Task: estimate the r²SCAN result for rock salt Al0.67Sc0.33N with La on 8.33% of the cation sites (stress-free, one quasi-random Al28Sc16La4N48 cell) (remark: not checked against measurements).
Answer: unit-cell dimension a 4.410 Å

Task: estimate the HISS result for an O vacancy near the interface of HfO2/SiO2 on the (110) surface of Si (1.5 Å into the amorphous HfO2 from interface 2, the first interface of SiO2 with HfO2, at a site bonded to 3 Hf, Fermi level at the VBM of Si, against O2 molecules) (remark: one site in one model; not checked against measurements).
Answer: defect formation energy in charge state +1 5.32 eV and defect formation energy in charge state 0 6.28 eV

Task: estimate the PBEsol ΔSCF on r2SCAN+rVV10 geometries result for an O atom (bonded to Mo, and to Ir of the surface) of intact adsorbed MoOCl4 on bare (111)-oriented iridium surface (coverage 0.98 per nm²) (remark: its lab check passed, but had no case like this; partly dissociated, with a bond stretched by over 18%; at best metastable, as a reacted form is lower).
Answer: O 1s XPS peak position on a Fermi-referenced binding-energy scale calibrated with one measured line 530.37 eV

Task: estimate the PBE0-D3(BJ)//ωB97X-D3(BJ) result for gaseous Si2F6 (name: hexafluorodisilane) (remark: not checked against measurements).
Answer: VDE of the anion 2.44 eV

Task: estimate the r²SCAN result for a Zn atom (bonded to 5 O; to 4 O without the defect; 2.41 Å from the defect) at interstitial H (charge -1; as a hydroxyl; nearest metals Zn at 2.4 Å, In at 2.6 Å, In at 2.7 Å, In at 2.7 Å and In at 2.8 Å) in amorphous InGaZnO_x (In/Ga/Zn molar ratio 5/1/3) (remark: not checked against measurements; a learned potential made the glass; it may ionize in a larger cell; metals trap two of the electrons, and in HSE06 such forms are almost never as stable as charge +1; without the cell's charged background, about 0.2 eV higher per unit of positive charge; with the core hole its sign may differ).
Answer: initial-state ΔBE(Zn 1s) vs. the Zn mean in the defect-free film -0.06 eV and initial-state Zn 1s core-level binding energy shift relative to the same atom in the defect-free structure -0.47 eV

Task: estimate the r2SCAN on HSE06 geometries result for an indium–vacancy defect pair (In_Hf–V_O) in monoclinic hafnia (charge -2, spin 1/2, on the O site with 3 Hf at a mean 2.08 Å, about C1 symmetry, nucleus: Hf with 7 O at 2.04 to 2.26 Å, 5.8 Å from the atom with the most spin).
Answer: atomic spin population (Voronoi partitioning) 0.009 electrons

Q: What does r2SCAN+rVV10 give for a loss peak (mostly the Ge-H stretch of GeH bonded to three Ge) in the infrared difference spectrum (after less before, reacting groups only, field normal to the surface, 20 cm-1 line width) of the step SiH3CH3(g) → SiH2CH3* + H* (at two bonded surface atoms (bare Ge and bare Ge)) on (110)-oriented germanium with hydrogen surface termination outside the reaction site (1.4 nm² cell) (remark: the product may have lower forms)?
A: The harmonic wavenumber is 2016 cm-1.

Task: estimate the HISS result for intact Ga–O bond near the amorphous HfO2/amorphous InGa3Zn2O8 interface (2.2 Å into the amorphous InGa3Zn2O8 from interface 1, total charge 0, reaction: Ga-O + HF → Ga-F + H-O) (remark: one path at one site in one model; the bonds that change differ from those named; an end point may not be fully relaxed; more than one step, with one saddle converged; the path dips below its end; the products have a lower arrangement; not checked against measurements).
Answer: reverse energy barrier 0.55 eV